Simulation summary

fully H-covered Si(110) (one terminal H per top Si), C atom (in C5H9O2; bonded to 3 H and C; one of 2 alike) of reacted acetylacetone (enol) (turned into C5H9O2 (with H from the slab, on Si)), coverage 0.80 per nm² by r²SCAN ΔSCF on r²SCAN+rVV10 geometries (remark: other products may be lower) -> core-level C 1s binding energy (from the vacuum level of the adsorbate-free surface, calibrated to one measured line) 289.50 eV
hydroxylated β-Ga$_{2}$O$_{3}$ substrate, (010) face, OH site density 5.8 nm^-2 (terminal) and 5.8 nm^-2 (bridging), reaction O-H* + GaMe3 → O-GaMe2* + CH4 (first ligand exchange), 1.37 nm² cell by transition-state theory on rev-vdW-DF2//r²SCAN+rVV10 (remark: r2SCAN+rVV10 missed its lab check on barriers) -> log10 of the rate of crossing the barrier in s⁻¹ (from the gas at 1 Torr, per free site, 100 °C) 1.5, log10 of the rate of crossing the barrier in s⁻¹ (from the gas at 1 Torr, per free site, 200 °C) 1.0, log10 of the rate of crossing the barrier in s⁻¹ (from the gas at 1 Torr, per free site, 300 °C) 0.8, log10 of the rate of crossing the barrier in s⁻¹ (from the gas at 1 Torr, per free site, 400 °C) 0.7, log10 of the rate constant of crossing the barrier in s⁻¹ (from the adsorbed state, 100 °C) 4.3, log10 of the rate constant of crossing the barrier in s⁻¹ (from the adsorbed state, 200 °C) 6.2
single Cu adatom on NH-covered TiN(111) (θ_NH = 1 ML, occupying the next N layer's sites) by r²SCAN+rVV10 (remark: this method missed its lab check on metal adatoms; an idealized termination) -> adsorption energy from the free atom (negative if bound) -2.079 eV
dissociation step *Co(CH$_{3}$)Cl → *CoCl + *CH$_{3}$ on the (110) facet of CoAl terminated by both Al and Co by RPBE//rev-vdW-DF2 (remark: the top lies below the separated reactants or products) -> activation barrier from the adsorbed reactant -0.16 eV
amorphous oxide with a metal composition of In:Ga:Zn = 2:1:2, O atom (bonded to 1 In, 1 Ga and 1 Zn; 1.81 Å from the defect) at interstitial H (charge -1; as a hydroxyl; nearest metals Zn at 2.4 Å, Zn at 2.4 Å, Zn at 2.6 Å, In at 2.9 Å and In at 3.0 Å) by LAK on r²SCAN geometries (remark: such values missed their lab check; a learned potential made the glass; it may ionize in a larger cell; metals trap two of the electrons, and in HSE06 such forms are almost never as stable as charge +1; includes a lasting rearrangement of the glass) -> quadrupole coupling C_Q of ¹⁷O 3.93 MHz
interstitial H atom in the vicinity of the a-HfO$_{2}$/a-InGaZnO$_{4}$ interface, 6.8 Å into the amorphous InGaZnO4 from interface 1, bonded to 1 O at charge +1, bonded to 1 O at charge -1, Fermi level at the VBM of amorphous InGaZnO4, against H2 molecules by HISS (remark: one site in one model; the H stays a proton, with its electrons on the stack's own atoms; not checked against measurements) -> formation energy (charge -1) 3.98 eV
reaction 1/2 [CoCl2]2(g) + 6 SiH3Cl(g) → CoSi2(s) + 4 SiCl2(g) + 9 H2(g) by rev-vdW-DF2 (remark: this method missed its lab check, putting depositions too far uphill) -> electronic reaction energy 1.23 eV, reaction free energy with each gas at 1 bar (200 °C) -2.75 eV, reaction free energy with each gas at 1 bar (300 °C) -3.48 eV, reaction free energy with each gas at 1 bar (400 °C) -4.22 eV
alpha-GaN, complex formed by F at an interstitial site and Sn replacing Ga, charge 0, atom: N with 3 Ga at 1.96 to 1.97 Å and 1 Sn at 2.06 Å, 2.1 Å from the defect by PBEsol ΔSCF on r²SCAN geometries (remark: such values missed their lab check) -> core-level N 1s binding-energy shift (relative to the perfect crystal) 0.28 eV
amorphous HfO$_{2}$ capacitor with TiN(001) electrodes and 5.2 excess O atoms per nm², interstitial H (3.2 Å into the electrode from the electrode's outer plane; nearest its centre are H at 0.0 Å, Ti at 1.8 Å and Ti at 1.8 Å) in a stack by PBEsol on r²SCAN geometries (remark: atoms' shifts narrowly missed their lab check; one small model of the interface; the stack has a lower, rebuilt form) -> initial-state Ti 2p binding-energy shift caused by the defect (mean over 3 atoms 1.8 Å from the defect's centre, the lower in value of 2 sorts there) -0.02 eV, initial-state Ti 2p binding-energy shift caused by the defect (one atom 1.8 Å from the defect's centre, the higher in value of 2 sorts there) 0.03 eV, initial-state N 1s binding-energy shift caused by the defect (one atom 1.9 Å from the defect's centre) -0.01 eV, initial-state N 1s binding-energy shift caused by the defect (mean over 3 atoms 2.0 Å from the defect's centre) 0.00 eV, initial-state N 1s binding-energy shift caused by the defect (one atom 3.4 Å from the defect's centre) -0.01 eV, initial-state N 1s binding-energy shift caused by the defect (mean over 5 atoms 3.5 Å from the defect's centre) -0.01 eV
orthorhombic NiNbP$_{2}$ in Pnma, r2SCAN structure, axes b < a < c by DFT-PBEsol -> mean Fermi velocity 3.74 ×10⁵ m/s
a rearranged form of amorphous SiO2 with OH, after replacing 1.4 OH per nm² by Cl, 1.45 nm² cell by r²SCAN+rVV10 (remark: one patch of a glass that a learned potential made) -> number of broken back bonds in the cell 0.0
a-InGaZnO$_{4}$ model prepared by cooling at 3 K/ps, O atom (bonded to 1 In and 2 Ga; 3.66 Å from the defect) at interstitial H (charge -1; as H on metal; nearest metals Zn at 1.8 Å, Zn at 2.0 Å, Ga at 2.0 Å, Ga at 2.8 Å and Zn at 3.1 Å) by DFT-r2SCAN (remark: not checked against measurements; a learned potential made the glass; usually not the lowest form at this charge; without the cell's charged background, about 0.2 eV higher per unit of positive charge; with the core hole its sign may differ) -> initial-state O 1s binding-energy shift (relative to its element's mean in the defect-free film) -0.05 eV, initial-state O 1s binding-energy shift (relative to the same atom without the defect) -0.07 eV